Computed values

At the DD-PBE0 on HSE06 geometries level, the Cu–Zn complex (Cu_i–Zn_Si) in elemental silicon (charge +1, spin 1, about C3v symmetry, nucleus: Si with 3 Si at 2.35 Å, 1 Zn at 2.55 Å and 1 Cu at 2.58 Å, with the most spin, mean of 3 alike) (remark: the ground state is unsure; probably depends on the cell's size; the isotropic part lacks core polarization) shows a ²⁹Si a_iso of -21.9 MHz and an axial spin-dipolar term b of the ²⁹Si A-tensor (A∥ = a_iso + 2b) of -10.8 MHz. According to PBEsol on HSE06 geometries, interstitial O (O_i) in 4H-carborundum (P6_3mc) (4H polytype, charge +1, spin 1/2, about Cs symmetry, nucleus: Si with 4 C at 1.81 to 1.87 Å, 1.81 Å from the atom with the most spin, mean of 2 alike) (remark: the isotropic part lacks core polarization) has a ²⁹Si a_iso of 25.0 MHz and an axial spin-dipolar term b of the ²⁹Si A-tensor (A∥ = a_iso + 2b) of 1.02 MHz. At the r2SCAN on HSE06 geometries level, the vacancy–Al complex (V_N–Al_Si) in sinoite (disilicon dinitride oxide) (charge -1, spin 1/2, about C1 symmetry, nucleus: Si with 1 O at 1.63 Å and 3 N at 1.70 to 1.72 Å, 5.81 Å from the atom with the most spin) (remark: the isotropic part lacks core polarization) shows a ²⁹Si a_iso of -27.1 MHz and an axial spin-dipolar term b of the ²⁹Si A-tensor (A∥ = a_iso + 2b) of -2.16 MHz. According to r2SCAN on HSE06 geometries, C on O's site next to Ga on Si's site in α-quartz SiO2 (P3221) (charge 0, spin 1/2, about C1 symmetry, nucleus: Si with 4 O at 1.61 to 1.64 Å, 2.91 Å from the atom with the most spin) (remark: the isotropic part lacks core polarization) has a ²⁹Si a_iso of -17.0 MHz and an axial spin-dipolar term b of the ²⁹Si A-tensor (A∥ = a_iso + 2b) of -2.39 MHz.